When Bi<sub>2</sub>ScFeO<sub>6</sub> (R3, No. 146) (periodic 2/2 multilayer) is calculated with AM05, the highest spin moment of any atom is 3.955 Bohr magnetons.